Computed values

clean Al(111) + 3.6 F/nm², recoil ejection of AlF from the surface, collective outward surface-normal recoil of 5.645 eV on AlF, 3 Al-Al and 2 Al-F substrate bonds, Al 1.57 Å below the highest atom, 0.83 nm² cell, 0 K, one trajectory; r2SCAN molecular dynamics; out-of-plane translational kinetic energy of the AlF group at time 223.54 fs: 0.19 eV
non-crystalline In-Ga oxide of metal composition In:Ga = 2:1, O atom (neighbours In at 2.14 Å (which has 3 O), In at 2.18 Å (5 O), In at 2.19 Å (6 O), In at 2.39 Å (6 O); 2.81 Å from the defect) at an O vacancy holding one H (charge 0; as H on metal; the missing O was bonded to 2 In and 2 Ga; nearest metals Ga at 1.9 Å, Ga at 2.1 Å, In at 2.2 Å, In at 2.6 Å and Ga at 3.4 Å); LAK on r2SCAN geometries (remark: not checked against measurements; a learned potential made the glass; the structure isn't a minimum in HSE06; it may ionize in a larger cell; this form is never the stable one in HSE06); ¹⁷O isotropic hyperfine coupling constant: -92.0 MHz; smallest-magnitude ¹⁷O A-tensor principal component: -78.0 MHz; ¹⁷O hyperfine tensor eigenvalue of second-largest magnitude: -78.0 MHz; ¹⁷O HFC tensor principal value of greatest magnitude: -121 MHz
aqueous conversion of [Co(H2PO4)3(H2O)3]⁻ (octahedral, quartet, ligand bound by 3 phosphoryl O, protonated at phosphoryl O ×6) to [Co(H2PO4)3(H2O)2]⁻ (trigonal bipyramidal, quartet, ligand bound by 3 phosphoryl O, protonated at phosphoryl O ×6), balanced by liquid water; ligand, in any protonation state: phosphate; PBE0-D3(BJ)/SMD//B3LYP-D4 with no outer waters (remark: not checked against measurements); standard Gibbs energy change at 25 °C: 11.4 kJ/mol
diamond (carbon), Au on a lattice site, μ_tot(q = +2) = 1 μB, μ_tot(q = +1) = 2 μB; hybrid DFT (HSE06) (remark: the spin is unsure); (2+/+) CTL above the VBM: 0.61 eV; (2+/+) CTL below the CBM: 4.69 eV
gas-phase dissociative electron attachment e⁻ + P(NEt2)2(OH) → P(NEt2)(OH)⁻ + NEt2; ωB97M-V//ωB97X-D3(BJ) (remark: not checked against measurements); reaction threshold energy from thermochemistry at 0 K: 2.49 eV
the aqueous oxidation of the Ge-Si bond of Ge(SiH3)(OH)2-SiH3 (a cluster model of SiGe) by H2O2, 6 further explicit waters, etchant at 1 mol/L, multistep oxidation; ωB97M-V/SMD//B3LYP-D4 (remark: this method missed its lab check; ωB97M-V's barriers for Ge and SiGe are far above those from measured etch rates); gas-phase electronic component of the free-energy barrier at 25 °C: 24.8 kJ/mol; implicit-solvent correction to the activation free energy at 25 °C: -6.7 kJ/mol; zero-point component ΔE_ZPE of the Gibbs activation energy at 25 °C: 6.5 kJ/mol; thermal enthalpy contribution to the Gibbs free energy of activation at 25 °C: -2.4 kJ/mol
rhombohedral lanthanum aluminum oxide, Cr substitutional on Al, most stable geometry for each charge state; hybrid DFT (HSE06) (remark: not checked against measurements); (+/0) CTL above the VBM: 1.45 eV
aqueous-phase oxidation of Ga(OH)2(H2O)-PH2 (a cluster representing GaP) at the Ga-P bond by the HO2⁻ ion, with 3 extra water molecules treated explicitly, 1 mol L⁻¹ etchant, oxidation via a multistep mechanism; ωB97M-V/SMD//B3LYP-D4 (remark: this method missed its lab check; probably too high, as this functional overestimates saddles with a long O-O bond; the metal has fewer neighbors than in many solids, so may react far more easily than its film; the metal may hold too few waters; ωB97M-V's barriers on metals are below measured ones); gas-phase electronic component of the free-energy barrier at 25 °C: 164.8 kJ/mol; implicit-solvent correction to the activation free energy at 25 °C: -34.3 kJ/mol; thermal enthalpy contribution to the Gibbs free energy of activation at 25 °C: 4.3 kJ/mol; -TΔS term in the Gibbs free energy barrier at 25 °C: -10.3 kJ/mol
Mo3Al (Pm-3n), Cr migration by the vacancy mechanism, on Mo's site, paired with a vacancy of Mo; PBEsol on r2SCAN geometries (remark: not checked against measurements); vacancy–solute binding energy, positive for attraction: 0.05 eV
gaseous SiMe(OH)3, name: trihydroxy(methyl)silane; binary-encounter-Bethe (BEB) theory on G0W0 levels//ωB97X-D3(BJ) (remark: not checked against measurements); energy of the electron-impact ionisation cross-section maximum: 85 eV
hafnon (hafnium orthosilicate), complex of a F substitutional on O and an Y substitutional on Hf, charge +1, spin 1/2, about Cs symmetry, nucleus: Y with 7 O at 2.16 to 2.45 Å and 1 F at 2.30 Å, part of the defect, 2.45 Å from the atom with the most spin; r2SCAN on HSE06 geometries; ∫(ρ↑ − ρ↓) dV over the atom's Voronoi cell: -0.004 electrons
Si3H8 adsorbed on Ru/Si-terminated CsCl-type RuSi(110) precovered with 2.1 tmm per nm², 0.97 nm² cell, tmm: trimethylenemethane; r2SCAN+rVV10//rev-vdW-DF2 (remark: the same calculation in rev-vdW-DF2 missed its lab check on clean surfaces; an adsorbate has partly split; it may split as it lands); energy of adsorption (negative = exothermic): -3.93 eV; change in E_ads with respect to the pristine surface (positive = less strongly bound): 0.30 eV